Calculated properties

Within r2SCAN molecular dynamics, the recoil ejection of O from the surface of α-cristobalite SiO2(101) with 4.9 Cl per nm² (kick along the outward normal to the O atom, which has 2 O-Si bonds to the surface and lies 1.87 Å below the highest atom, 1.63 nm² cell at 0 K, one trajectory after a recoil of 11.28 eV) is found to have a greatest force pulling the O back of 8.10 eV/Å, a rise of the O at the greatest force of 1.06 Å, an angle of its flight from the normal (as the O comes clear) of 31 degrees, a kinetic energy of its lateral motion (as the O comes clear) of 0.11 eV, a kinetic energy of the slab (as the O comes clear) of 1.49 eV and a largest displacement in the slab (as the O comes clear) of 0.82 Å.